DFT results

surface-hydroxylated m-HfO2(-111) (2.3 OH_t and 2.3 OH_br per nm²), surface Hf atom (bonded to 6 O, and to N of the adsorbate; 1.5 Å below the adsorbate-free surface's top heavy atom) beside the adsorbed product of the step O-H* + Ta(NMe2)5 → O-Ta(NMe2)4* + HNMe2, surface concentration Γ = 0.76 nm⁻² by r²SCAN on r²SCAN+rVV10 geometries (remark: the product may have lower forms) → Bader effective charge of hafnium in the ground state 2.65 e, atoms-in-molecules (AIM) charge on Hf with the core vacancy present and its charge counted 2.76 e
orthorhombic Hf0.5Zr0.5O2 between TiN(111) electrodes, Hf atom (bonded to 6 O at 2.11 to 2.70 Å and 1 Hf at 3.16 Å; 2.0 Å from the defect's centre; 5.1 Å into the orthorhombic Hf0.5Zr0.5O2 from the electrode's outer plane that the polarization points towards) at an O vacancy (4.4 Å into the orthorhombic Hf0.5Zr0.5O2 from the electrode's outer plane that the polarization points towards) in a stack by r²SCAN (remark: one small model of the interface; the stack's own moments are left out) → Bader atomic charge Q_B(Hf) in the electronic ground state 1.67 e
beta-silicon nitride, Si-on-N antisite defect next to Hf substituting for Si, charge +3, on the N site with 3 Si at 1.73 to 1.74 Å, atom: Hf with 6 N at 2.48 to 2.64 Å and 4 Si at 2.56 to 2.95 Å, part of the defect by r²SCAN (remark: the vacancy's electrons may be shared out unevenly) → ground-state partial charge on hafnium from Bader analysis 1.76 e